Cl transfer from Al(CH3CH(CH2)CH3)2Cl* to the Al-terminated γ-TiAl(110) surface to give Al(CH3CH(CH2)CH3)2* and Cl* by harmonic transition-state theory on optB88-vdW//rev-vdW-DF2 (remark: the same calculation in rev-vdW-DF2 missed its lab check on barriers) => log10(k_f/s⁻¹) at 200 °C 10.7, log10(k_f/s⁻¹) at 300 °C 11.1, log10(k_f/s⁻¹) at 400 °C 11.3, lg(k_rev/s⁻¹) at 300 °C, site-normalised, unit coverages 11.9, common logarithm of the reaction probability per molecule striking the surface from the gas at 300 °C 0.0
CH3C* dissociation to CH2C* + H* at the (111) surface of molybdenum by harmonic transition-state theory on RPBE//rev-vdW-DF2 => log10(k_f/s⁻¹) at 200 °C 9.8, log10(k_f/s⁻¹) at 300 °C 10.4, log10(k_f/s⁻¹) at 400 °C 10.7, lg(k_rev/s⁻¹) at 300 °C, site-normalised, unit coverages 6.7
SiClN(CH3)2* → N(CH3)2* + SiCl* on the Si-terminated C49-TiSi2(021) surface (a < c < b) by harmonic transition-state theory on r2SCAN+rVV10//rev-vdW-DF2 (remark: the same calculation in rev-vdW-DF2 missed its lab check on barriers) => log10(k_f/s⁻¹) at 200 °C 10.0, log10(k_f/s⁻¹) at 300 °C 10.6, log10(k_f/s⁻¹) at 400 °C 11.0, lg(k_rev/s⁻¹) at 300 °C, site-normalised, unit coverages 6.5
the reaction CH3C* + O* → CH2C* + OH* on Ir(211) by harmonic transition-state theory on optB88-vdW//rev-vdW-DF2 (remark: the same calculation in rev-vdW-DF2 missed its lab check on barriers) => log10 of the forward reaction rate per site in s⁻¹ at unit coverages and 200 °C -1.1, log10 of the forward reaction rate per site in s⁻¹ at unit coverages and 300 °C 1.2, log10 of the forward reaction rate per site in s⁻¹ at unit coverages and 400 °C 2.9, lg(k_rev/s⁻¹) at 300 °C, site-normalised, unit coverages 3.1
dissociation step *CCCC → *CCC + *C on the Si-terminated (111) facet of CoSi2 by harmonic transition-state theory on RPBE//rev-vdW-DF2 (remark: the surface itself rearranges; the saddle has no imaginary mode on a rigid slab) => log10(k_f/s⁻¹) at 200 °C -6.3, log10(k_f/s⁻¹) at 300 °C -2.9, log10(k_f/s⁻¹) at 400 °C -0.5, lg(k_rev/s⁻¹) at 300 °C, site-normalised, unit coverages 9.1
reaction NiCp(NO)* → Ni(cyclo[CCHCHCHCH])(NO)* + H* on Ni-terminated δ-Ni2Si(100) (axes b < a < c) by harmonic transition-state theory on optB88-vdW//rev-vdW-DF2 (remark: the same calculation in rev-vdW-DF2 missed its lab check on barriers) => log10(k_f/s⁻¹) at 200 °C 2.6, log10(k_f/s⁻¹) at 300 °C 4.5, log10(k_f/s⁻¹) at 400 °C 5.9, lg(k_rev/s⁻¹) at 300 °C, site-normalised, unit coverages 10.3, common logarithm of the reaction probability per molecule striking the surface from the gas at 300 °C 0.0
cyclo[CH2CH2CH2CH2CH]* + * → cyclo[CH2CH2CH2CHCH]* + H* on NiAl(110) (Al/Ni-terminated) by harmonic transition-state theory on r2SCAN+rVV10//rev-vdW-DF2 (remark: the same calculation in rev-vdW-DF2 missed its lab check on barriers) => log10(k_f/s⁻¹) at 200 °C 8.5, log10(k_f/s⁻¹) at 300 °C 9.3, log10(k_f/s⁻¹) at 400 °C 9.8, lg(k_rev/s⁻¹) at 300 °C, site-normalised, unit coverages 5.6
the reaction Sc(Me-amd)* → Sc* + Me-amd* on Al/Sc-terminated Al3Sc(111), Me-amd: N,N'-dimethylacetamidinate by harmonic transition-state theory on r2SCAN+rVV10//rev-vdW-DF2 (remark: the same calculation in rev-vdW-DF2 missed its lab check on barriers) => log10(k_f/s⁻¹) at 200 °C -9.9, log10(k_f/s⁻¹) at 300 °C -6.1, log10(k_f/s⁻¹) at 400 °C -3.5, lg(k_rev/s⁻¹) at 300 °C, site-normalised, unit coverages 5.5
Al(CH3CH(CH2)CH3)2* + CoCl2* → Al(CH3CH(CH2)CH3)2Cl* + CoCl* on the Al/Co-terminated CoAl(110) surface by harmonic transition-state theory on rev-vdW-DF2 (remark: this method missed its lab check on barriers; the program warned about an electronic state; the barrier may be too low, as DFT didn't follow the whole path) => log10 of the forward reaction rate per site in s⁻¹ at unit coverages and 200 °C 8.4, log10 of the forward reaction rate per site in s⁻¹ at unit coverages and 300 °C 9.2, log10 of the forward reaction rate per site in s⁻¹ at unit coverages and 400 °C 9.7, lg(k_rev/s⁻¹) at 300 °C, site-normalised, unit coverages 6.6
elementary step cyclo[CCH2CH2CH(O)CHCH2CH2CH]* + O* -> cyclo[CCH(O)CH2CH2CCHCH2CH2]* + OH* on the Rh(211) surface by harmonic transition-state theory on r2SCAN+rVV10//rev-vdW-DF2 (remark: the same calculation in rev-vdW-DF2 missed its lab check on barriers; the slab's lower magnetic state isn't used) => log10 of the forward reaction rate per site in s⁻¹ at unit coverages and 200 °C -0.8, log10 of the forward reaction rate per site in s⁻¹ at unit coverages and 300 °C 1.7, log10 of the forward reaction rate per site in s⁻¹ at unit coverages and 400 °C 3.4, lg(k_rev/s⁻¹) at 300 °C, site-normalised, unit coverages -4.4
c-[C(C(CH)(CH3))CHCHC(CH2)CHCH]* + O* → c-[C(C(C)(CH3))CHCHC(CH2)CHCH]* + OH* on Ru(10-11) by harmonic transition-state theory on optB88-vdW//rev-vdW-DF2 (remark: the same calculation in rev-vdW-DF2 missed its lab check on barriers) => log10 of the forward reaction rate per site in s⁻¹ at unit coverages and 200 °C -1.3, log10 of the forward reaction rate per site in s⁻¹ at unit coverages and 300 °C 1.2, log10 of the forward reaction rate per site in s⁻¹ at unit coverages and 400 °C 3.0, lg(k_rev/s⁻¹) at 300 °C, site-normalised, unit coverages 3.9
scission of chemisorbed RuO(OH) into adsorbed RuO and adsorbed OH on CsCl-type RuSi(110) with Ru/Si termination by harmonic transition-state theory on r2SCAN+rVV10//rev-vdW-DF2 (remark: the same calculation in rev-vdW-DF2 missed its lab check on barriers) => log10(k_f/s⁻¹) at 200 °C 3.2, log10(k_f/s⁻¹) at 300 °C 4.9, log10(k_f/s⁻¹) at 400 °C 6.1, lg(k_rev/s⁻¹) at 300 °C, site-normalised, unit coverages 8.2
AlCl2I* → AlClI* + Cl* on the Al-terminated Al3Ti(110) surface by harmonic transition-state theory on RPBE//rev-vdW-DF2 => log10(k_f/s⁻¹) at 200 °C 10.7, log10(k_f/s⁻¹) at 300 °C 11.1, log10(k_f/s⁻¹) at 400 °C 11.3, lg(k_rev/s⁻¹) at 300 °C, site-normalised, unit coverages 11.2, common logarithm of the reaction probability per molecule striking the surface from the gas at 300 °C 0.0
the reaction CH3I* → CH3* + I* on Si-terminated tetragonal MoSi2(112) by harmonic transition-state theory on RPBE//rev-vdW-DF2 => log10(k_f/s⁻¹) at 200 °C 6.2, log10(k_f/s⁻¹) at 300 °C 7.2, log10(k_f/s⁻¹) at 400 °C 7.9, lg(k_rev/s⁻¹) at 300 °C, site-normalised, unit coverages -10.5, common logarithm of the reaction probability per molecule striking the surface from the gas at 300 °C -7.8
reaction RhF* + H* → Rh* + HF* on Si-terminated MnP-type RhSi(011) (axes b < a < c) by harmonic transition-state theory on rev-vdW-DF2 (remark: this method missed its lab check on barriers; a bond is so stretched that an adsorbate may be little more than its pieces; the saddle is only one stage's, and another may be higher; the barrier may be far too high, as the path may not begin at the reactant's lowest pose; the path may not begin at the reactant's pose; DFT didn't follow the whole path) => log10 of the forward reaction rate per site in s⁻¹ at unit coverages and 200 °C 3.2, log10 of the forward reaction rate per site in s⁻¹ at unit coverages and 300 °C 4.9, log10 of the forward reaction rate per site in s⁻¹ at unit coverages and 400 °C 6.1
CH3CH2CH2CH* → CH3CH2CH2C* + H* on the Si-terminated Mo3Si(110) surface by harmonic transition-state theory on r2SCAN+rVV10//rev-vdW-DF2 (remark: the same calculation in rev-vdW-DF2 missed its lab check on barriers) => log10(k_f/s⁻¹) at 200 °C 9.5, log10(k_f/s⁻¹) at 300 °C 10.1, log10(k_f/s⁻¹) at 400 °C 10.6, lg(k_rev/s⁻¹) at 300 °C, site-normalised, unit coverages 11.2